| Crystal | Space group | Theory | Density [g/cm³] | Energy above competing phases [meV/atom] | Cohesive energy [eV/atom] | States at Fermi level [per eV per atom] |
|---|---|---|---|---|---|---|
| Ca3N | R-3c | r2SCAN | 2.12 | 139 | 3.29 | 0.23 |